Simulation summary

* monoclinic MgGe2I6 in C2/m, no. 12: r²SCAN+rVV10 mean layer spacing 6.921 Å
* monoclinic BiTe2 in C2/m, no. 12: r²SCAN+D3(BJ) mean layer spacing 5.193 Å